Computed values

Calculations on CaYZnAl [P4mm] with r2SCAN meta-GGA yield a d ln μ/d ln V of the magnetic moment μ of -0.65 and a bulk modulus −V(∂P/∂V) of 48.9 GPa.
Calculations on Rb3Dy2HoS6 [C2/m] with r2SCAN+rVV10 yield a NN Ho–S separation of 2.75 angstrom, a NN Dy–S separation of 2.76 angstrom and a NN Rb–S separation of 3.29 angstrom.
Calculations on Ca₂Rh₄IrB₄ [Fmmm] with r2SCAN meta-GGA yield an unscreened Drude ħω_p of 3.57 eV, a minimum principal-axis bare plasma energy ħω_p,min of 3.10 eV, a lowest plasmon energy ħω_pl of 17.02 eV, a plasmonic figure of merit −ε′/ε″ at 633 nm of 0.01, an αs (opaque sample) of 49 % and a luminous transmittance of a 10 nm thick film of 27 %.
Calculations on AgNiCl₄ [P2/m] with r2SCAN+U+rVV10 shifted to the HSE06 gap yield a long-wavelength index of refraction of 2.67, an optical dielectric constant of 7.11, a real part of the complex refractive index at 589 nm of 1.73, a long-wavelength Δn of 0.792, an optical anisotropy Δn (589 nm) of 0.967 and a lowest photon energy with direct absorption coefficient α_dir ≥ 1 μm⁻¹ of 1.16 eV.